DFT results

r2SCAN+rVV10 with HSE06 band edges predicts that the cubic Gd2Sn2O7 (110)/cubic InAs (110) heterojunction (remark: 4f levels left out) has a valence offset (film less substrate) of -2.46 eV and a conduction offset (film less substrate) of 1.81 eV.
r2SCAN+rVV10 with HSE06 band edges gives P63/mmc SrAgP(10-12) on P-3m1 CaMg2N2(10-11) a valence offset (film less substrate) of 1.27 eV and a conduction offset (film less substrate) of -1.09 eV.
r2SCAN+rVV10 with HSE06 band edges gives the orthorhombic BiTaO4 (010)/cubic ZnS (110) heterojunction a valence offset (film less substrate) of -1.32 eV and a conduction offset (film less substrate) of -0.507 eV.
r2SCAN+rVV10 with HSE06 band edges predicts that the hexagonal GdInO3 (10-10)/cubic MgSe (100) heterojunction (remark: 4f levels left out) has a valence offset (film less substrate) of -2.03 eV and a conduction offset (film less substrate) of -1.03 eV.
r2SCAN+rVV10 with HSE06 band edges predicts that the monoclinic GdTaO4 (001)/tetragonal Cu2ZnSnS4 (100) heterojunction (remark: 4f levels left out) has a valence offset (film less substrate) of -2.44 eV and a conduction offset (film less substrate) of 1.83 eV.
r2SCAN+rVV10 with HSE06 band edges predicts that the monoclinic La2SiO5 (100)/orthorhombic BiVO4 (010) heterojunction has a valence offset (film less substrate) of 0.274 eV and a conduction offset (film less substrate) of 2.97 eV.
r2SCAN+rVV10 with HSE06 band edges gives P42/nmc HfO2(001) on P-4m2 AlGaAs2(001) [zincblende (100)] a valence offset (film less substrate) of -4.37 eV and a conduction offset (film less substrate) of 0.181 eV.
r2SCAN+rVV10 with HSE06 band edges gives the monoclinic BiS2 (10-1)/cubic Si (111) heterojunction a valence offset (film less substrate) of -0.632 eV and a conduction offset (film less substrate) of -0.322 eV.
r2SCAN+rVV10 with HSE06 band edges gives the cubic BeTe (111)A/InSe (0001) (P6_3/mmc) heterojunction, fit 2 a valence offset (film less substrate) of 1.31 eV and a conduction offset (film less substrate) of 2.57 eV.
r2SCAN+rVV10 with HSE06 band edges predicts that C2/m As2Te3(100) on P4/nmm ThOSe(001) has a valence offset (film less substrate) of 0.953 eV and a conduction offset (film less substrate) of 0.307 eV.
r2SCAN+rVV10 with HSE06 band edges gives the trigonal SrMg2As2 (0001)/orthorhombic CsPbBr3 (010) heterojunction a valence offset (film less substrate) of 0.770 eV and a conduction offset (film less substrate) of 0.961 eV.
r2SCAN+rVV10 with HSE06 band edges gives the rhombohedral RbDyO2 (10-14)/cubic CsBr (110) heterojunction (remark: 4f levels left out) a valence offset (film less substrate) of 1.08 eV and a conduction offset (film less substrate) of 0.547 eV.
r2SCAN+rVV10 with HSE06 band edges gives the monoclinic Al2O3 (100)/rhombohedral In6WO12 (11-20) heterojunction a valence offset (film less substrate) of -0.672 eV and a conduction offset (film less substrate) of 2.25 eV.
r2SCAN+rVV10 with HSE06 band edges predicts that Fm-3m CaF2(111) on C2/c YNbO4(22-1) has a valence offset (film less substrate) of -1.62 eV and a conduction offset (film less substrate) of 2.68 eV.
r2SCAN+rVV10 with HSE06 band edges gives the SiC (110) (F-43m)/cubic ZrCoBi (110) heterojunction a valence offset (film less substrate) of -0.839 eV and a conduction offset (film less substrate) of 0.0898 eV.
r2SCAN+rVV10 with HSE06 band edges gives the cubic MgS (100)/tetragonal ZrO2 (101) heterojunction, fit 4 a valence offset (film less substrate) of 2.06 eV and a conduction offset (film less substrate) of 0.202 eV.
r2SCAN+rVV10 with HSE06 band edges predicts that the tetragonal Ca4As2O (001)/orthorhombic GeS (100) heterojunction has a valence offset (film less substrate) of 0.363 eV and a conduction offset (film less substrate) of 0.534 eV.
r2SCAN+rVV10 with HSE06 band edges predicts that the cubic ZnCr2O4 (110)/cubic AlAs (110) heterojunction has a valence offset (film less substrate) of -1.70 eV and a conduction offset (film less substrate) of 0.579 eV.
r2SCAN+rVV10 with HSE06 band edges gives the monoclinic As2S3 (010)/cubic InP (110) heterojunction a valence offset (film less substrate) of -1.02 eV and a conduction offset (film less substrate) of 0.304 eV.
r2SCAN+rVV10 with HSE06 band edges gives the cubic Bi12GeO20 (100)/monoclinic TaON (100) heterojunction a valence offset (film less substrate) of -0.215 eV and a conduction offset (film less substrate) of 0.0786 eV.
r2SCAN+rVV10 with HSE06 band edges gives P63mc InN(11-20) on F-43m TiCoSb(110) a valence offset (film less substrate) of -0.864 eV and a conduction offset (film less substrate) of -1.58 eV.
r2SCAN+rVV10 with HSE06 band edges predicts that the monoclinic Zn2V2O7 (110)/rhombohedral B6P (10-11) heterojunction has a valence offset (film less substrate) of -1.43 eV and a conduction offset (film less substrate) of -1.18 eV.
r2SCAN+rVV10 with HSE06 band edges predicts that the trigonal Sm2O2S (0001)/tetragonal ZrSiO4 (100) heterojunction (remark: 4f levels left out) has a valence offset (film less substrate) of 1.92 eV and a conduction offset (film less substrate) of -0.641 eV.
r2SCAN+rVV10 with HSE06 band edges predicts that Pnma ScAlO3(100) on P3221 SiO2(10-11), fit 2 has a valence offset (film less substrate) of 0.608 eV and a conduction offset (film less substrate) of -0.720 eV.
r2SCAN+rVV10 with HSE06 band edges gives the rhombohedral Bi2Te2Se (0001)/cubic Si (111) heterojunction a valence offset (film less substrate) of 0.154 eV and a conduction offset (film less substrate) of -0.665 eV.
r2SCAN+rVV10 with HSE06 band edges gives I4mm BaSrTi2O6(100) [perovskite (110)] on F-43m CdTe(110) a valence offset (film less substrate) of -2.29 eV and a conduction offset (film less substrate) of -0.277 eV.
r2SCAN+rVV10 with HSE06 band edges gives the tetragonal Ba2ZnN2 (110)/hexagonal MoSe2 (0001) heterojunction a valence offset (film less substrate) of 0.662 eV and a conduction offset (film less substrate) of 0.444 eV.
r2SCAN+rVV10 with HSE06 band edges gives F-43m InP(110) on F-43m LiAlSi(110) a valence offset (film less substrate) of -1.07 eV and a conduction offset (film less substrate) of -0.152 eV.
r2SCAN+rVV10 with HSE06 band edges predicts that the cubic InSb (110)/orthorhombic GeS (001) heterojunction has a valence offset (film less substrate) of 0.602 eV and a conduction offset (film less substrate) of -0.997 eV.
r2SCAN+rVV10 with HSE06 band edges gives the tetragonal Ba2PbO4 (001)/cubic AlAs (110) heterojunction a valence offset (film less substrate) of -2.10 eV and a conduction offset (film less substrate) of -1.67 eV.
r2SCAN+rVV10 with HSE06 band edges predicts that the cubic TlBr (110)/monoclinic Ga2O3 (100) heterojunction has a valence offset (film less substrate) of 1.73 eV and a conduction offset (film less substrate) of -0.587 eV.
r2SCAN+rVV10 with HSE06 band edges gives the monoclinic SrAl4O7 (110)/hexagonal MoSe2 (0001) heterojunction a valence offset (film less substrate) of -1.35 eV and a conduction offset (film less substrate) of 2.84 eV.